According to r2SCANh, cubic KAcTe2 in Fm-3m, No. 225 has a V/N of 34.4 A^3/atom.